Calculated properties

Crystal	Space group	Case	Method	Remark	Surface energy [J/m2]
CaCuP2	Cmcm, orthorhombic	(100) surface, 10.2 Å slab	DFT (r2SCAN)	-	0.9
SrLaCu2Sb2	P-3m1, trigonal	(11-20) surface, 8.8 Å slab	N12-SX	doubtful: it includes the strain energy of another functional's geometry	1.0